First-principles data

compound	space group	method	magnetic moment [μB/atom]
Mn2GaO4	P4122	r2SCAN+U	0.00
La2Ir3PtSn4	P-4m2	r2SCAN	0.00